Calculated properties

When the band of the antisymmetric Ir-C stretch of CH bonded to two C and Ir (mixed with the skeletal bend at CH bonded to two C and Ir; one mode per cell) at the reacting site after the step O-H* + Ir(MeCp)(chd) → O-Ir(chd)* + MeCpH (chd = 1,3-cyclohexadiene) on low-cristobalite SiO$_2$(101) (single-silanol coverage: 4.9 nm⁻²) (1.6 nm² surface cell) is calculated with DFT (PBEsol) (remark: not checked against measurements; the product may have lower forms; rough, from few k-points), the integrated IR absorption intensity per cell, summed over both in-plane polarisations is 8.2 km/mol. When the band of the symmetric N-H stretch of hydrogen-bonded NH2 bonded to Si (one mode per cell) at the reacting site after the step Ru(chd)(CO)3 → Ru(chd)(CO)2* + CO (chd = 1,3-cyclohexadiene) on (0001) surface of β-Si$_3$N$_4$ bearing 6.0 NH$_2$ and 6.0 NH per square nanometer (1.5 nm² surface cell) is calculated with DFT (PBEsol) (remark: not checked against measurements; the product may have lower forms), the infrared band strength per cell for out-of-plane polarisation is 5.7 km/mol. We ran DFT (PBEsol) on the band of the Si-Si stretch of SiH3 bonded to Si (mixed with the motion of the slab's own bonds; one mode per cell) at the reacting site after the step SiH3CH3(g) → SiH3* + CH3* (at two bonded surface atoms (bare Si and bare Si)) on Si(110) covered with hydrogen except at the reacting site (1.3 nm² surface cell) (remark: not checked against measurements; the product may have lower forms; less sure, as it couples to atoms that were held) and found that its infrared band strength per cell for out-of-plane polarisation is 0.2 km/mol.